Calculations on FeRu3Si4 [R-3m] with DFT-r2SCAN yield a room-temperature resistivity of 5 uOhm cm.
Calculations on Zr6N5 [#123] with DFT-r2SCAN yield a room-temperature resistivity of 54 uOhm cm.
With DFT-r2SCAN, we obtain for AlB2-type zirconium diboride [#191] a room-temperature resistivity of 5 uOhm cm. Experimentally, ZrB2 (P6/mmm) has a resistivity of 9.2 μΩ cm (hexagonal).
With DFT-r2SCAN, we obtain for Sc3Y2Se5 [#166] a room-temperature resistivity of 59 uOhm cm.
Calculations on Ti8N7 [Fm-3m] with DFT-r2SCAN yield a room-temperature resistivity of 51 uOhm cm.
Calculations on Cu2SrLiSb2 [#164] with DFT-r2SCAN yield a room-temperature resistivity of 27 uOhm cm.